Simulation summary

- pyrite-type PdSb<sub>2</sub>(001) surface, thickness t = 9.8 Å: GGA-PBEsol electronic DOS in a window of about ±0.2 eV centered on the Fermi energy 0.420 states/eV per atom
- MnFe6 (C2/m), (100) surface, 8.9 Å film: GGA-PBEsol electronic DOS in a window of about ±0.2 eV centered on the Fermi energy 1.097 states/eV per atom, spin polarization near the Fermi level 8.41 %, maximum local spin moment 2.927 Bohr magnetons
- D022 TaAl<sub>3</sub>(100) surface, thickness t = 5.8 Å: GGA-PBE electronic DOS in a window of about ±0.2 eV centered on the Fermi energy 0.603 states/eV per atom
- orthorhombic Zr<sub>3</sub>CN<sub>2</sub>(010) surface (Immm, No. 71), thickness t = 9.3 Å: GGA-PBEsol electronic DOS in a window of about ±0.2 eV centered on the Fermi energy 0.242 states/eV per atom
- HfTiN2 (Pmmn): GGA-PBE electronic DOS in a window of about ±0.2 eV centered on the Fermi energy 0.378 states/eV per atom, arithmetic mean of the Voigt and Reuss shear moduli 161.6 GPa, E<sub>VRH</sub> 400.4 GPa, Poisson's ratio ν<sub>H</sub> in the Hill approximation 0.239, speed of sound (longitudinal, polycrystalline) 6.935 km s⁻¹, shear sound speed (polycrystalline) 4.062 km s⁻¹
- orthorhombic Ta<sub>3</sub>B<sub>4</sub>(010) surface (Immm, No. 71), thickness t = 4.9 Å: GGA-PBE electronic DOS in a window of about ±0.2 eV centered on the Fermi energy 0.688 states/eV per atom
- orthorhombic HfZrTiN<sub>3</sub> (Imm2, No. 44): r²SCAN electronic DOS in a window of about ±0.2 eV centered on the Fermi energy 0.387 states/eV per atom
- 1T-TiSe2 (P-3m1): SCAN electronic DOS in a window of about ±0.2 eV centered on the Fermi energy 0.241 states/eV per atom, mean carrier speed at the Fermi energy 3.949 10⁵ m/s
- orthorhombic CoNi<sub>2</sub>Cu(110) surface (Pmm2, No. 25), thickness t = 4.0 Å: GGA-PBEsol electronic DOS in a window of about ±0.2 eV centered on the Fermi energy 1.250 states/eV per atom, spin polarization near the Fermi level -69.56 %, maximum local spin moment 1.809 Bohr magnetons
- trigonal HfSTe (P3m1, No. 156), free-standing 2D crystal, N = 3 layers: optB86b-vdW electronic DOS in a window of about ±0.2 eV centered on the Fermi energy 0.223 states/eV per atom
- trigonal InBP<sub>2</sub> (P3m1, No. 156): GGA-PBE electronic DOS in a window of about ±0.2 eV centered on the Fermi energy 0.105 states/eV per atom
- Co, slab cut parallel to the (10-10) plane, approximately 11 Å thick: LDA (VWN) electronic DOS in a window of about ±0.2 eV centered on the Fermi energy 0.961 states/eV per atom, spin polarization near the Fermi level -67.82 %, maximum local spin moment 1.799 Bohr magnetons
- Zr2NiP (P21/m), (010) surface, 5.5 Å film: GGA-PBE electronic DOS in a window of about ±0.2 eV centered on the Fermi energy 1.167 states/eV per atom
- Cu<sub>2</sub>Sb, slab cut parallel to the (001) plane, thickness ~12 Å, Ge replacing the outermost Sb atoms: GGA-PBE electronic DOS in a window of about ±0.2 eV centered on the Fermi energy 0.309 states/eV per atom
- tetragonal LiAg<sub>3</sub> (I4/mmm, No. 139): GGA-PBEsol electronic DOS in a window of about ±0.2 eV centered on the Fermi energy 0.289 states/eV per atom, mean carrier speed at the Fermi energy 10.79 10⁵ m/s
- orthorhombic CrCTe(100) surface (Pmn2<sub>1</sub>, No. 31), thickness t = 6.8 Å: GGA-PBE electronic DOS in a window of about ±0.2 eV centered on the Fermi energy 0.282 states/eV per atom, spin polarization near the Fermi level 93.95 %, maximum local spin moment 2.255 Bohr magnetons
- rhombohedral NiTe (R-3m, No. 166), free-standing 2D crystal, N = 3 layers: LDA electronic DOS in a window of about ±0.2 eV centered on the Fermi energy 0.677 states/eV per atom
- TaMoN2 (P-3m1): LDA electronic DOS in a window of about ±0.2 eV centered on the Fermi energy 0.395 states/eV per atom, mean carrier speed at the Fermi energy 6.122 10⁵ m/s
- orthorhombic ordered RhSi<sub>0.5</sub>Ge<sub>0.5</sub>(010) surface (Pmc2<sub>1</sub>, No. 26), thickness t = 6.4 Å: LDA electronic DOS in a window of about ±0.2 eV centered on the Fermi energy 0.405 states/eV per atom
- hexagonal ordered Hf<sub>0.5</sub>Zr<sub>0.5</sub>C(11-20) surface (P-6m2, No. 187), thickness t = 6.7 Å: GGA-PBEsol electronic DOS in a window of about ±0.2 eV centered on the Fermi energy 0.605 states/eV per atom
- monoclinic ordered WSe<sub>0.25</sub>Te<sub>1.75</sub> (Pm, No. 6), free-standing 2D crystal, 1 ML: LDA electronic DOS in a window of about ±0.2 eV centered on the Fermi energy 0.204 states/eV per atom
- bcc In(111) surface, thickness t = 5.5 Å: PBE+D3(BJ) (remark: doubtful) electronic DOS in a window of about ±0.2 eV centered on the Fermi energy 0.579 states/eV per atom
- Al3Ni (Pm-3m), (111) surface, 6.7 Å film: GGA-PBE electronic DOS in a window of about ±0.2 eV centered on the Fermi energy 0.479 states/eV per atom
- B27 TiSi: LDA electronic DOS in a window of about ±0.2 eV centered on the Fermi energy 0.300 states/eV per atom
- Ti3CN2 (I4/mmm), (001) surface, 12.7 Å film: LDA electronic DOS in a window of about ±0.2 eV centered on the Fermi energy 0.364 states/eV per atom
- monoclinic PdTa<sub>2</sub>S<sub>3</sub>Se<sub>3</sub> (Cm, No. 8), free-standing 2D crystal, 1 ML: LDA electronic DOS in a window of about ±0.2 eV centered on the Fermi energy 0.153 states/eV per atom
- PtAl<sub>2</sub>, slab cut parallel to the (110) plane, thickness ~8 Å, In replacing the outermost Al atoms: WC electronic DOS in a window of about ±0.2 eV centered on the Fermi energy 0.455 states/eV per atom
- FeCoNi (I4mm), (100) surface, 6.1 Å film: GGA-PBEsol electronic DOS in a window of about ±0.2 eV centered on the Fermi energy 1.010 states/eV per atom, spin polarization near the Fermi level -66.31 %, maximum local spin moment 2.810 Bohr magnetons
- RhCo (P-6m2), (11-20) surface, 5.3 Å film: GGA-PBE electronic DOS in a window of about ±0.2 eV centered on the Fermi energy 1.288 states/eV per atom, spin polarization near the Fermi level -60.44 %, maximum local spin moment 2.109 Bohr magnetons
- trigonal NiAuCu<sub>2</sub>In<sub>2</sub> (P3m1, No. 156): GGA-PBEsol electronic DOS in a window of about ±0.2 eV centered on the Fermi energy 0.292 states/eV per atom, arithmetic mean of the Voigt and Reuss shear moduli 40.48 GPa, E<sub>VRH</sub> 110.6 GPa, second-order elastic constant C<sub>11</sub> 216.3 GPa, second-order elastic constant C<sub>12</sub> 123.8 GPa, second-order elastic constant C<sub>13</sub> 80.10 GPa
- orthorhombic ordered PtGe<sub>0.5</sub>Si<sub>0.5</sub>(100) surface (Pmn2<sub>1</sub>, No. 31), thickness t = 5.5 Å: optB88-vdW electronic DOS in a window of about ±0.2 eV centered on the Fermi energy 0.464 states/eV per atom
- rocksalt ZrN(001) surface, thickness t = 18.2 Å: GGA-PBEsol electronic DOS in a window of about ±0.2 eV centered on the Fermi energy 0.315 states/eV per atom